Calculated properties

r2SCAN-D4//rev-vdW-DF2 gives the sublimation Al2(C7H17N2O)2(Me)4(s) → Al2(C7H17N2O)2(Me)4(g) (C7H17N2O has SMILES CN(C)CC([O-])CN(C)C) (molecular crystal, space group P-1, 1 formula unit per primitive cell, hypothetical packing copied from the In analogue, an ordered model of a disordered crystal) (remark: the same calculation in rev-vdW-DF2 missed its lab check on differences between like compounds) a sublimation enthalpy at 298 K of 112.9 kJ/mol.

r2SCAN+rVV10//rev-vdW-DF2 gives solid Ir(C5Me5)(cod) (molecular crystal, space group P21/c, 4 formula units per primitive cell, hypothetical packing copied from the Co analogue) (remark: the same calculation in rev-vdW-DF2 missed its lab check on differences between like compounds) a sublimation enthalpy at 298 K of 112.7 kJ/mol.